[revTPSS] HfAg3 in P4/nmm, tetragonal: D(E) averaged from about 0.2 eV below to about 0.2 eV above EF = 0.431 states/eV per atom
[PET-OMat-S (machine-learned potential)] NbMoSiC3 in P3m1, trigonal, P3m1 chemical order, 14% hetero-pairs: volume = 13 Å^3/atom
[PBEsol] Al2Se3 in Imm2, orthorhombic: calculated band gap = 1.4 eV [measured: Al2Se3 (wurtzite, P63mc): band gap = 3.1 eV (298 K)]
[r²SCAN] BaCu2O2 in I41/amd, tetragonal: hole effective mass mh* harmonically averaged over directions = 0.960 m_0
[r²SCAN] Ba3La6CoNi2 in P-31m, trigonal: crystal density = 5.198 g/cm^3, mean distance to the closest neighbouring atom = 3.136 angstrom, unit cell dimension a = 7.252 angstrom, length of lattice vector c = 9.972 angstrom, average Ni-site bond length (6 nearest neighbors) = 2.843 angstrom
[r²SCAN] ZnAl2B6 in P63/mmc, hexagonal: crystal density = 3.937 g/cm^3, mean distance to the closest neighbouring atom = 1.954 angstrom, unit cell dimension a = 5.222 angstrom, length of lattice vector c = 6.579 angstrom
[PBEsol] Sc2ZrTiCo4 in P4/mmm, tetragonal, biaxially strained by +1.2% in the (100) plane: D(E) averaged from about 0.2 eV below to about 0.2 eV above EF = 0.645 states/eV per atom, spin polarisation in the vicinity of the Fermi level = 23.78 %, maximum atom-resolved spin moment = 0.724 μB, strain energy per atom = 2.802 meV per atom, average in-plane normal stress (+ tensile, − compressive) = 2.669 GPa
[rev-vdW-DF2] TiPtSe2Te2 in P3m1: formation energy per atom = -0.6 eV atom⁻¹
[optB88-vdW] IrRh5Al8 in P2/m, +1.5% biaxial strain in the (001) plane: calculated band gap = 0.0 eV
[DD-r2SCANH] C6H4ClNO in P21, monoclinic, biaxially strained by +1% in the (100) plane: calculated minimum direct energy gap = 3.537 eV
[PBEsol] ordered Ta0.5Nb0.5Pd3 in P-6m2, hexagonal, (11-20) plane strained biaxially by +2%, remaining dimensions unchanged: calculated band gap = 0.0 eV
[MS-PBEl] B2 PdAl in Pm-3m, +0.8% biaxial strain in the (001) plane (remark: doubtful: the k-mesh, or the interpolation on it, may be too coarse): strain energy per atom = 0.384 meV per atom, average in-plane normal stress (+ tensile, − compressive) = 0.753 GPa
[PET-MAD-S 1.6 (machine-learned potential)] LuGa2 in P6/mmm (remark: doubtful: it relaxed to a cell whose proportions differ from the given one's by over 8%): bulk modulus K = 83 GPa
[r²SCAN] IrNi8 in I4/mmm, tetragonal: magnetic moment per atom = 0.8 μ_B/atom
[TM] SrReF6 in R-3m, on the lattice of BaReF6: maximum atom-resolved spin moment = 2.484 μB
[PET-OMAD-S (machine-learned potential)] ordered Hg0.5Zn0.5Se in Pmc21, orthorhombic: bulk modulus K = 56 GPa
[HSE06] Ni7Cu2 in P-31m, trigonal, at a pressure of 8 GPa (remark: doubtful: the cells may be in different spin or electronic states, so their differences needn't come from the stated change): magnetic moment per atom = 0.6 μ_B/atom
[optPBE-vdW] Sb8Te3 in R-3m, rhombohedral: formation energy per atom = -0.1 eV atom⁻¹
[PBEsol] Cd3Y4Fe2 in P2/m, monoclinic, non-spin-polarized: D(E) averaged from about 0.4 eV below to about 0.4 eV above EF = 1.005 states/eV per atom
[r²SCAN] ordered Si0.5Sn0.5 in Pnnm, orthorhombic: bulk modulus K = 64 GPa
[HSE06] CdS in P3m1, trigonal: calculated minimum direct energy gap = 2.205 eV [measured: CdS (hexagonal, P63mc): band gap = 2.42 eV]
[r²SCAN] Zr6CSn in R-3: D(E) averaged from about 0.2 eV below to about 0.2 eV above EF = 0.839 states/eV per atom, Voigt–Reuss–Hill shear modulus = 52.29 GPa, aggregate Young's modulus Y (VRH) = 135.2 GPa, elastic stiffness coefficient c11 = 176.3 GPa, elastic stiffness coefficient c12 = 65.41 GPa, elastic stiffness coefficient c13 = 75.66 GPa
[r²SCAN] CoPdHf3Si4 in Cm, monoclinic: formation energy per atom = -0.7 eV atom⁻¹
[HSE06] ordered Mg0.4Zn0.6S in Imm2, orthorhombic, +0.5% [010] uniaxial strain: maximum first-shell bond length around sulfur = 2.447 angstrom, avg. transverse strain εT = -0.159 %
[r²SCAN] Rb2Sc2Sb2S in I4/mmm, on the lattice of Rb2Sc2Bi2S: D(E) averaged from about 0.2 eV below to about 0.2 eV above EF = 0.205 states/eV per atom
[SevenNet-l3i5 (machine-learned potential)] CaInI3 in Cmcm, orthorhombic (remark: doubtful: it includes the strain energy of another functional's geometry): formation energy per atom = -1.3 eV atom⁻¹
[HSE12] ordered AlAs0.2Sb0.8 in I-4, tetragonal: calculated band gap = 2.0 eV
[PBEsol+D3(BJ)] Li2Ga2S3Te in C2: formation energy per atom = -1.0 eV atom⁻¹
[PET-OMAD-S (machine-learned potential)] Ba3Mg2Cu2As4 in P-3m1, trigonal, -1% [11-20] uniaxial strain: volume = 25 Å^3/atom
[HSE12s] Mo5Rh3Ni2 in Cm, monoclinic, at a pressure of 10 GPa: calculated band gap = 0.0 eV
[PBEsol] AuInO2 in R-3m, rhombohedral: formation energy per atom = -1.0 eV atom⁻¹
[PBEsol] NbMo2C2 in R-3m, rhombohedral: formation energy per atom = -0.3 eV atom⁻¹